Calculated properties

Crystal & Symmetry & Case & Functional & Lattice constant a [Å] & Lattice constant b [Å] & Lattice constant c [Å] & Density [g/cm³] & Mean distance to the nearest neighbour [Å] & Shortest distance from Sb to its first shell of neighbours [Å] \\
\hline
orthorhombic Sr$_{2}$CdSb$_{2}$ & Cmc2$_{1}$, no. 36 & +1% strain applied along the [001] axis & HSE06 & 4.760 & 17.89 & 8.046 & 5.149 & 3.070 & 2.869 \\